Simulation summary

1. AgRhTe4 (P2/m): r2SCAN rigidity modulus 24 GPa, Young's modulus 59 GPa